Calculated properties

* N migration along O-Si⁴⁺-O in a-SiO2 under +4.5% strain (model A, around site 59, Si-O-Si angles 133° and 174°): HSE06 (CP2K, on a learned potential's structure) formation energy relative to the atom in crystalline Si 2.69 eV, energy change in the hop 1.21 eV
* interfacial Pb migration in Si(001)/SiO2 at ε = +4.0% (model A, O–Si⁴⁺–O path around site 8, θ(Si–O–Si) = 134° and 125°): r²SCAN (VASP, on a learned potential's structure, mesh: 2, spin orbit: False) formation energy relative to the atom in crystalline Si 2.55 eV, energy change in the hop -0.680 eV
* Si hopping along Si³⁺-O-Si³⁺ at a Si(110)/SiO2 interface, model C (across 36: Si-O-Si 158°) at -4.0% strain: PET-MAD (a learned potential) formation energy relative to the atom in crystalline Si 4.30 eV, migration barrier 0.987 eV
* C hopping along Se(for O)-Si⁴⁺-O at a Si(001)/SiO2 interface, model B (around 13: Si-O-Si 138° and 131°) at -6.0% strain: r²SCAN (CP2K, on a learned potential's structure, mesh: 2, spin orbit: False) formation energy relative to the atom in crystalline Si 3.90 eV, energy change in the hop 1.12 eV